- HfO₂ (polar orthorhombic Pca2₁) doped with Ca on 6.25% of the cation sublattice and charge-balanced by vacancies on 3.12% of O sites, clamped to the polar phase's (001) plane at +2% biaxial strain, in its own lowest orientation, one quasi-random Hf30Ca2O62 cell: r2SCAN (remark: not checked against measurements) relative energy with respect to the ferroelectric Pca2_1 film -18.4 meV per formula unit
- yttrium and niobium co-doped HfO₂, antipolar orthorhombic phase (Pbca), at 6.25% and 6.25% of cation sites, respectively, clamped to the polar phase's (001) plane at +2% biaxial strain, in its own lowest orientation, one quasi-random Hf28Y2Nb2O64 cell: r2SCAN (remark: not checked against measurements) relative energy with respect to the ferroelectric Pca2_1 film -14.6 meV per formula unit
- Sr-doped antipolar orthorhombic Pbca HfO₂ with 6.25% Sr on the cation sites and 3.12% charge-compensating O vacancies on the O sites, clamped to the polar phase's (111) plane at 0% biaxial strain, in its own lowest orientation, one quasi-random Hf30Sr2O62 cell: HSE06 on r2SCAN+rVV10 geometries (remark: not checked against measurements) relative energy with respect to the ferroelectric Pca2_1 film -25.1 meV per formula unit
- polar orthorhombic (Pca21) Hf0.5Zr0.5O2 with Ce on 12.5% of the cation sites, clamped to the polar phase's (001) plane at -2% biaxial strain, in its own lowest orientation, one quasi-random Hf14Zr14Ce4O64 cell: r2SCAN+rVV10 (remark: not checked against measurements) relative energy with respect to the ferroelectric Pca2_1 film -24.1 meV per formula unit
- titanium-doped o-Hf₀.₅Zr₀.₅O₂ (Pbcn), dopant content 12.5% of cation sites, clamped to the polar phase's (001) plane at 0% biaxial strain, in its own lowest orientation, one quasi-random Hf14Zr14Ti4O64 cell: HSE06 on r2SCAN+rVV10 geometries (remark: not checked against measurements) relative energy with respect to the ferroelectric Pca2_1 film -1.3 meV per formula unit
- monoclinic Hf₀.₅Zr₀.₅O₂, space group P21/c, doped with zinc (3.12% of cation sites) and containing 1.56% compensating oxygen vacancies, clamped to the polar phase's (001) plane at +2% biaxial strain, in its own lowest orientation, one quasi-random Zr16Hf15ZnO63 cell: r2SCAN+rVV10 (remark: not checked against measurements) relative energy with respect to the ferroelectric Pca2_1 film -69.3 meV per formula unit
- monoclinic HfO₂, space group P21/c, doped with yttrium (6.25% of cation sites) and containing 1.56% compensating oxygen vacancies, clamped to the polar phase's (111) plane at +1% biaxial strain, in its own lowest orientation, one quasi-random Hf30Y2O63 cell: r2SCAN (remark: not checked against measurements) relative energy with respect to the ferroelectric Pca2_1 film 28.7 meV per formula unit
- O-deficient orthorhombic Pca2_1 Hf₀.₅Zr₀.₅O₂ with uncompensated vacancies on 1.56% of the O sites, clamped to the polar phase's (001) plane at +2% biaxial strain, in its own lowest orientation, one quasi-random Hf16Zr16O63 cell: HSE06 on r2SCAN+rVV10 geometries (remark: not checked against measurements) relative energy with respect to the ferroelectric Pca2_1 film -9.7 meV per formula unit